Calculated properties

## orthorhombic CaCuMg14O16 (space group Pmmm, orthorhombic)
r2SCAN results
electron mass (along a): 1.9 m_e
electron mass (along b): 13 m_e